DFT results

CuAl(112̄) on a Mo(110) substrate by r²SCAN+rVV10 → W_sep 3.97 J/m², shortest nearest-neighbor distance across the interface 2.44 Å, CPD -0.354 eV
P63/mmc Ho(10-11) on P63/m Si3N4(10-10) by r²SCAN+rVV10 (remark: this method failed a lab check: work of separation) → W_sep 3.55 J/m²
P-3m1 ZrTe2(0001) on Pnma Tl2BeF4(100) by r²SCAN+rVV10 (remark: this method failed a lab check: work of separation) → W_sep 0.207 J/m²
SrIn₂P₂(0001) on a BaB₂O₄(112̄0) substrate by r²SCAN+rVV10 → W_sep 0.870 J/m², shortest nearest-neighbor distance across the interface 2.13 Å, interface dipole 2.14 eV
P4/mmm CoPt(101) on Ibam Ti6Ge5(110) by r²SCAN+rVV10 → W_sep 4.17 J/m², shortest nearest-neighbor distance across the interface 2.43 Å, CPD 0.582 eV
CsAu(110) on a RbAu(110) substrate by r²SCAN+rVV10 → W_sep 0.611 J/m², shortest nearest-neighbor distance across the interface 3.51 Å, interface dipole -0.125 eV
Rh(111)/Hf-terminated SrHfO₃(010) interface by r²SCAN+rVV10 (remark: this method failed a lab check: a work of adhesion's change between two substrates) → W_sep 1.66 J/m², work of adhesion (capped at twice the metal surface energy) 1.66 J/m², Young's contact angle 112 deg
LiOH(001) on a ferroelectric orthorhombic ZrO₂(100) substrate by r²SCAN+rVV10 → W_sep 0.983 J/m², shortest nearest-neighbor distance across the interface 1.63 Å, interface dipole -2.61 eV
CeO₂(110) on a GaP(110) substrate by r²SCAN+rVV10 → W_sep 1.47 J/m², shortest nearest-neighbor distance across the interface 1.91 Å, interface dipole -2.20 eV
Dy₂O₃(110) on a SnS(100) substrate by r²SCAN+rVV10 → W_sep 0.732 J/m², shortest nearest-neighbor distance across the interface 2.10 Å, interface dipole -1.41 eV
Ni₅Ge₃(100) on a Ca₄As₂O(001) substrate by r²SCAN+rVV10 (remark: this method failed a lab check: work of separation) → W_sep 2.10 J/m²
GaS(0001) on a SnTe(110) substrate, lattice match 2 by r²SCAN+rVV10 → W_sep 0.249 J/m², shortest nearest-neighbor distance across the interface 3.60 Å, interface dipole -0.0410 eV
InN(101̄0) on a trigonal La₂O₃(011̄1) substrate, lattice match 3 by r²SCAN+rVV10 → W_sep 1.33 J/m², shortest nearest-neighbor distance across the interface 2.08 Å, interface dipole 0.979 eV
R-3m PtCoO2(01-12) on Fm-3m Cu(110), fit 2 by r²SCAN+rVV10 → W_sep 2.20 J/m², shortest nearest-neighbor distance across the interface 1.97 Å, CPD 0.438 eV
hexagonal MoTe₂(0001) on a BeS(111)A substrate, lattice match 2 by r²SCAN+rVV10 → W_sep 0.391 J/m², shortest nearest-neighbor distance across the interface 3.03 Å, interface dipole -0.582 eV
Fm-3m ErAs(100) on Fm-3m Cu(100), fit 2 by r²SCAN+rVV10 → W_sep 1.86 J/m², shortest nearest-neighbor distance across the interface 2.42 Å, CPD -0.533 eV
PtSi(011) on a bcc W(110) substrate by r²SCAN+rVV10 → W_sep 3.74 J/m², shortest nearest-neighbor distance across the interface 2.41 Å, CPD -0.00237 eV
bilayer NiTe by r²SCAN+rVV10 (remark: this method failed a lab check: work of separation) → work of separation W_sep 0.603 J/m²
Nb(100) on a Sr₃BiN(100) substrate by r²SCAN+rVV10 (remark: this method failed a lab check: work of separation) → W_sep 1.60 J/m²
Ag(111) on a ZnSiO₃(100) substrate by r²SCAN+rVV10 (remark: this method failed a lab check: work of separation) → W_sep 1.03 J/m²
Mo(110) on MoN-ended MoN(11−20) (δ-MoN structure) by r²SCAN+rVV10 → W_sep 4.55 J/m², work of adhesion (capped at twice the metal surface energy) 4.55 J/m², Young's contact angle 69.5 deg, separation between the metal and substrate slabs 1.78 Å
Sn(110) on a PdGa(110) substrate, lattice match 3 by r²SCAN+rVV10 → W_sep 2.06 J/m², shortest nearest-neighbor distance across the interface 2.64 Å, CPD -0.0488 eV
ZnGeO₃(0001) on a cubic GeTe(111) substrate by r²SCAN+rVV10 → W_sep 0.587 J/m², shortest nearest-neighbor distance across the interface 2.04 Å, interface dipole -0.618 eV
Pbca HfO2(011) on Fm-3m Rb2Se(111) by r²SCAN+rVV10 → W_sep 1.08 J/m², shortest nearest-neighbor distance across the interface 2.56 Å, interface dipole 2.12 eV
I4/mmm TiAl3(101) on Pnma GeS(100) by r²SCAN+rVV10 (remark: this method failed a lab check: work of separation) → W_sep 1.80 J/m²
Ti₃AlC₂(0001) on a hexagonal GaN(101̄0) substrate by r²SCAN+rVV10 (remark: this method failed a lab check: work of separation) → W_sep 3.93 J/m²
Ba₂SnO₄(001) on a BaCu₂Se₂(100) substrate by r²SCAN+rVV10 → W_sep 1.06 J/m², shortest nearest-neighbor distance across the interface 1.83 Å, interface dipole -2.36 eV
tetragonal BaTiO₃(210) on an AgAlTe₂(110) substrate by r²SCAN+rVV10 → W_sep 1.03 J/m², shortest nearest-neighbor distance across the interface 1.74 Å
Co(0001)/La₂O₃(0001) interface by r²SCAN+rVV10 (remark: this method failed a lab check: a work of adhesion's change between two substrates) → W_sep 1.23 J/m², work of adhesion (capped at twice the metal surface energy) 1.23 J/m², Young's contact angle 121 deg
TiC(100) on a Hf₂Si(001) substrate by r²SCAN+rVV10 → W_sep 3.40 J/m², shortest nearest-neighbor distance across the interface 2.31 Å, CPD 0.237 eV
AlN(112̄0) on a Ba₄Sb₂O(101) substrate by r²SCAN+rVV10 → W_sep 0.945 J/m², shortest nearest-neighbor distance across the interface 1.76 Å, interface dipole 1.95 eV
K₂S(110) on a CuInSe₂(101) substrate by r²SCAN+rVV10 → W_sep 0.638 J/m², shortest nearest-neighbor distance across the interface 2.50 Å, interface dipole -2.38 eV